Computed values

Formula & Space group & System & Theory & Result \\
\hline
SnRh$_{2}$Mg$_{4}$Ge & P-6m2 & (11-20) surface plane, 4.4 Å thick film & r²SCAN & avg. NN distance r$_{NN}$ 2.625 Å; distance between the top and bottom atomic planes of the slab 3.126 Å; smallest interatomic separation 2.328 Å \\
LuLaO$_{3}$ & P-6m2 & - & r²SCAN & atomic volume 20.1 Å³/atom \\
CuMg$_{2}$Ca$_{2}$Se$_{5}$ & Imm2 & - & GGA-PBEsol & density of electronic states g(E) within roughly 0.4 eV on either side of the Fermi level 0.392 states/eV per atom \\
VIr2Al8 & Immm & (001) surface, 16.6 Å film & GGA-PBEsol & density of electronic states g(E) within roughly 0.2 eV on either side of the Fermi level 0.380 states/eV per atom \\
rock-salt SnAs & Fm-3m & neutral $\mathrm{V_{Sn}}$, 32-atom supercell & r²SCAN & density of electronic states g(E) within roughly 0.4 eV on either side of the Fermi level 0.370 states/eV per atom \\
Pb2CdSnSe4 & R3m & - & HSE12 & computed energy gap 0.80 eV \\
Zr2CoPt3Si4 & P-4m2 & - & GGA-PBEsol & density of electronic states g(E) within roughly 0.4 eV on either side of the Fermi level 0.325 states/eV per atom; spin polarization near the Fermi level 6.03 % \\
LiKS & - & thin film exposing the (100) face, around 13 angstroms thick, outermost potassium swapped out for rubidium & GGA-PBEsol & electron affinity 1.41 eV \\
MoPAs & C2/m & neutral $\mathrm{Mo_{As}}$, 36-atom supercell & r²SCAN & density of electronic states g(E) within roughly 0.4 eV on either side of the Fermi level 0.380 states/eV per atom \\
Al$_{5}$Sc$_{4}$Ba & P4/mmm & - & GGA-PBEsol & ΔE$_{f}$ -0.37 eV/atom \\
PtNi2Cu3 & Cm & (010) surface, 5.2 Å film & vdW-DF-C09 & total magnetic moment per atom 0.18 Bohr magnetons per atom \\
Hg2Sn4TeSSe4 & Cmmm & - & r²SCAN & density of electronic states g(E) within roughly 0.4 eV on either side of the Fermi level 0.313 states/eV per atom \\
Zn$_{2}$Mg$_{2}$Sr & I4/mmm & (100) surface plane, 11.0 Å thick film & GGA-PBEsol & WF 3.35 eV \\
Ni$_{2}$Co$_{2}$Fe$_{3}$ & R3m & (11-20) surface plane, 4.9 Å thick film & r²SCAN & specific surface energy 2.35 J m-2 \\
AuTi$_{3}$N & Cmcm & - & MS0 & density of electronic states g(E) within roughly 0.4 eV on either side of the Fermi level 0.683 states/eV per atom \\
RuZn6 & Fm-3m & - & PET-OMat-S (machine-learned potential) & VRH shear modulus G 51.39 GPa; E$_{Hill}$ 132.5 GPa; elastic modulus C$_{11}$ 149.4 GPa; elastic modulus C$_{12}$ 82.31 GPa; elastic modulus C$_{44}$ 68.40 GPa; Poisson's ratio (Voigt–Reuss–Hill average) 0.289 \\